{"formula": "Nb3Mo", "sg": "Fm-3m", "xc": "DFT-PBEsol", "phonon-limited resistivity at 300 K along the best direction [μΩ cm]": 9.59, "ratio of the highest to the lowest resistivity by direction": 1.00, "phonon-limited resistivity at 77 K by Ziman's formula [μΩ cm]": 1.33, "rise of the phonon-limited resistivity with temperature at 300 K [% per K]": 0.368, "Drude lifetime of the electrons at 300 K [fs]": 6.7, "plasma energy in PBEsol [eV]": 8.75}
{"formula": "Li3Zn", "sg": "Fm-3m", "xc": "r2SCAN+rVV10", "formation energy [eV per atom]": -0.06}